{"compound": "Ru(0001) slab with an ordered (2×2) overlayer of O adatoms in threefold hcp positions (¼ monolayer)", "system": "Si atom (bonded to 3 H and Cl) of intact adsorbed SiH3Cl, coverage = 0.99/nm2", "method": "RPBE ΔSCF on r2SCAN+rVV10 geometries", "remark": "its lab check passed, but had no case like this; at best metastable, as a reacted form is lower", "core-level Si 2p3/2 binding energy (from the Fermi level, calibrated to one measured line) [eV]": 101.31}
{"compound": "O3 on α-cristobalite SiO2(101) with 4.9 single silanols per nm²", "system": "intact molecule, surface coverage 0.61 nm^-2", "method": "rev-vdW-DF2//r2SCAN+rVV10", "remark": "the same calculation in r2SCAN+rVV10 missed its lab check", "adsorption energy (negative if bound) [eV]": -0.25}